1. ordered SnS$_{0.2}$SeTe$_{0.8}$ (No. 156): SevenNet-l3i5 (machine-learned potential) (remark: doubtful: it includes the strain energy of another functional's geometry) E$_{form}$ -0.22 eV/atom
2. ordered Sn$_{0.75}$Si$_{0.25}$C (No. 215): LAK E$_{form}$ 0.56 eV/atom
3. monoclinic SnReSe4 (P2/m): MACE-MPA-0 (machine-learned potential) (remark: doubtful: it includes the strain energy of another functional's geometry) E$_{form}$ -0.17 eV/atom
4. CdClS$_{2}$Sc (No. 10): PET-MAD-S 1.6 (machine-learned potential) E$_{form}$ -1.39 eV/atom
5. Ge$_{3}$MoSi$_{3}$W$_{2}$ (No. 8): SevenNet-0 (machine-learned potential) E$_{form}$ -0.25 eV/atom
6. HfTe$_{8}$W (No. 89): revPBE (remark: doubtful: it includes the strain energy of another functional's geometry) E$_{form}$ -0.14 eV/atom
7. Mg5Se4Te (I-4m2): PET-OMat-S+D3(BJ) (machine-learned potential) E$_{form}$ -1.13 eV/atom
8. ordered Sc$_{0.75}$Ga$_{0.25}$N (No. 12): MACE-MPA-0 (machine-learned potential) E$_{form}$ -1.45 eV/atom
9. O$_{6}$Pb$_{2}$SnTi (No. 123): PBEsol E$_{form}$ -1.88 eV/atom
10. Co$_{3}$PtSi$_{4}$ (No. 146): r2SCAN E$_{form}$ -0.41 eV/atom
11. LiMoO$_{8}$P$_{2}$ (No. 14): PBE E$_{form}$ -2.10 eV/atom
12. NiCuAl3 (I4mm): PBE E$_{form}$ -0.29 eV/atom
13. GeIrPd (No. 189): MS2 E$_{form}$ -0.29 eV/atom
14. SnTe$_{4}$V, 2D sheet: PBEsol E$_{form}$ -0.14 eV/atom
15. MoNbSi$_{6}$Ti (No. 3): PBE (remark: doubtful: it includes the strain energy of another functional's geometry) E$_{form}$ -0.53 eV/atom
16. Hf$_{3}$N$_{4}$Sc (No. 221): r2SCAN E$_{form}$ -2.09 eV/atom